Computed values

| Compound | Space group | Functional | Result |
|---|---|---|---|
| TiTaN | P3m1 | r²SCAN | volume 12.8 A^3/atom |
| trigonal NbTiCN | P3m1 | r²SCAN | frequency of the lowest Γ-point optical mode (negative values denote imaginary frequencies) 165.1 1/cm; phonon-induced electrical resistivity parallel to the basal plane at room temperature 73.48 μΩ·cm; c-axis ρe-ph at room temperature 155.9 μΩ·cm; electron-phonon coupling parameter 0.954; average distance an electron travels between collisions at room temperature 1.507 nm |